a Se vacancy with added H near the interface of amorphous Al2O3 on monolayer WSe2, 1.6 Å into the monolayer WSe2 from interface 1
functional: HISS
remark: one site in one model; includes a wider rearrangement of the stack; the passivant doesn't stay bonded at the defect; the defect moves or rebonds away from this site; its depth differs with its charge; not checked against measurements
binding energy (positive if bound) relative to a free H atom (charge 0 before and after): 2.80 eV
binding energy (positive if bound) relative to a free H atom (Fermi level at the VBM of monolayer WSe2): 3.70 eV
binding energy (positive if bound) relative to a free H atom (Fermi level at mid-gap of monolayer WSe2): 2.80 eV

reaction Sc(MeCp)3* → Sc(cyclo[C(CH2)CHCHCHCH])(MeCp)2* + H* on Al/Sc-terminated Al3Sc(111) precovered with 3.4 C2H5 per nm², 2.03 nm² cell
functional: harmonic transition-state theory on RPBE//rev-vdW-DF2
remark: the surface itself rearranges; the layer rearranges into a higher form than its reference, and a lower one may exist; may be too fast, as any rise to the separated fragments isn't counted; the reactant is unbound in this method, so this means little
log10 of the forward rate constant in s⁻¹ (200 °C): -1.0
log10 of the forward rate constant in s⁻¹ (300 °C): 1.3
log10 of the forward rate constant in s⁻¹ (400 °C): 2.9

reaction Co(tmeda)Cl2* → Co(CH3N(CH2)CH2CH2N(CH3)CH3)Cl2* + H* on Si-terminated CoSi2(111) precovered with 8.1 H per nm², 1.49 nm² cell, tmeda: tetramethylethylenediamine
functional: rev-vdW-DF2
remark: this method missed its lab check on clean surfaces' barriers; the layer has a lower arrangement that the search missed; the barrier may be far too high, as the path may not begin at the reactant's lowest pose
energy of the transition state relative to the gas-phase reactant: -0.08 eV

one adsorbed Bi atom on the bare (110) surface of InP
functional: rev-vdW-DF2
remark: the same calculation in r2SCAN+rVV10 missed its lab check on metal adatoms
adsorption energy from the free atom (negative if bound): -2.112 eV

β-trisilicon tetranitride (space group P6₃/m, hexagonal), point defect Taᵢ, net spin 3 μB at charge +2 and 2 μB at charge +1
functional: r²SCAN
remark: from an extrapolated curve; such barriers missed their lab check, and real ones can be far lower
classical capture barrier from the configuration-coordinate curves (electron capture at charge +2): 1.73 eV

wurtzite AlN (space group P63mc), S on N's site next to Sc on Al's site, charge 0, spin 1/2, about Cs symmetry, nucleus: Al with 3 N at 1.85 to 1.87 Å and 1 S at 2.19 Å, 3.8 Å from the atom with the most spin
functional: r2SCAN on HSE06 geometries
remark: the isotropic part lacks core polarization
isotropic ²⁷Al hyperfine coupling a: 62.4 MHz
axial ²⁷Al hyperfine coupling b (A∥ = a + 2b): 3.65 MHz

Ga₂O₃ (amorphous), reaction Ga-O + HF → Ga-F + H-O of one molecule with one Ga-O bond, at one 1.84 Å bond picked as typical, with the attacked Ga bonded to 5 O, and the leaving O to 3 Ga at angles of 99° and 129° to the bond
functional: r2SCAN+rVV10
remark: this method missed its lab check on reaction energies; a learned potential made the glass; other bonds change too; the search is unsure in glasses with a metal; the attacked bond doesn't fully break
reaction energy (from the free gas and the empty glass, negative if favourable): -0.63 eV

amorphous InGaZnO₄ surface with OH at an areal density of 6.9 nm⁻², N atom (in C4H12HfN2; bonded to 2 C and Hf, and to Ga of the surface) of the adsorbed product of the step O-H* + O-Hf(NMe2)3* → (O)2Hf(NMe2)2* + HNMe2 (earlier: Hf(NMe2)4 binds at O-H and loses NMe2 as HNMe2), coverage 0.86 per nm²
functional: PBEsol ΔSCF on r2SCAN+rVV10 geometries
remark: not checked against measurements; one small patch, and a learned potential made the glass; the surface is metastable, as it has a lower form; the product may have lower forms
core-level N 1s binding-energy shift (relative to N bonded to 2 C and Hf in gaseous Hf(NMe2)4): 0.14 eV

amorphous oxide of Ga and Zn in the atomic ratio 1:1, O atom (of a hydroxyl; neighbours Ga at 1.90 Å (which has 4 O), Zn at 2.14 Å (4 O), Zn at 2.33 Å (4 O); H at 0.989 Å; 0.99 Å from the defect) at interstitial H (charge +1; as a hydroxyl; nearest metals Ga at 2.4 Å, Ga at 2.6 Å, Zn at 2.6 Å, Zn at 2.6 Å and Zn at 2.6 Å)
functional: r2SCAN with half a core hole
remark: such values missed their lab check; a learned potential made the glass; includes a lasting rearrangement of the glass
shift of the onset of the O K-edge absorption (relative to the same atom without the defect): 1.93 eV
shift of the centroid of the O K-edge absorption (relative to the same atom without the defect): 1.55 eV

a shorted capacitor of polar (Pca21) ZrO2 (001) between CoAl(110) electrodes, 8 cation planes thick, CsCl-type CoAl strained to fit the film, abrupt single-domain model, polarization counted from cubic fluorite
functional: LDA on r2SCAN+rVV10 geometries
remark: not checked against measurements; the electrode is strained by up to 6.5%; sensitive to spin
out-of-plane electric field in the film (negative if it opposes the polarization): 6.0 MV/cm

C_N-doped cubic BN (F-43m) at 1.56% N-site occupancy (1.3×10^21 cm^-3), periodic array of neutral dopants, at the undoped r2SCAN lattice, site symmetry 3m
functional: r²SCAN
remark: not checked against measurements; another form is close in energy, and other methods may prefer it
mean linear lattice strain if the cell were freed: 0.095 %
linear lattice strain per dopant density: 0.71 Å³
calculated change in the band gap from the dopants' lattice strain alone: -0.004 eV

amorphous oxide of In and Zn in the atomic ratio 1:1, O atom (bonded to 2 In and 2 Zn at 1.90 to 2.31 Å), defect-free, quenched sample 5
functional: HSE06 on r2SCAN geometries
remark: such values missed their lab check; a learned potential made the glass
quadrupole coupling C_Q of ¹⁷O: 1.68 MHz

H-Si(100) surface (2×1, 1 H on each dimer atom), etch step (*Si)SiI3 → *SiI + SiI2(g) (SiI2 leaving; once the site has reacted with 2 HI), 1.18 nm² cell
functional: RPBE//r2SCAN+rVV10
remark: r2SCAN+rVV10 missed its lab check on barriers; may include the relief of strain in an etched pit
reverse barrier (from the adsorbed products): 0.74 eV

zircon-type hafnium(IV) silicate, point defect Bi_Hf, charge 0, spin 1/2, about D2d symmetry, nucleus: Hf with 8 O at 2.10 to 2.29 Å, 3.65 Å from the atom with the most spin, mean of 4 alike
functional: HSE06
net spin on the atom (in its Voronoi cell): -0.003 electrons
net d spin on the atom (in its PAW sphere): -0.003 electrons

AlH3(N(CH3)3) adsorbed on Ir(111) precovered with 3.1 acac per nm², 1.61 nm² cell, acac: acetylacetonate
functional: rev-vdW-DF2
remark: this method missed its lab check on clean surfaces; a bond is so stretched that an adsorbate may be little more than its pieces; the layer rearranges into a higher form than its reference, and a lower one may exist; an adsorbed state may be short-lived; it may split as it lands; the layer has a lower arrangement that the search missed; the search may have missed a lower arrangement of the layer; the clean surface's cell may differ in width
change in adsorption energy from the clean surface (positive if weaker): 0.97 eV

O2 adsorbed on Ru(10-15) precovered with 0.6 cymene per nm², 1.69 nm² cell, cymene: p-cymene
functional: RPBE//rev-vdW-DF2
remark: the same calculation in rev-vdW-DF2 missed its lab check on clean surfaces; an adsorbed state may be short-lived; it may split as it lands; the search may have missed a lower arrangement of the layer
adsorption energy (negative if bound): -2.27 eV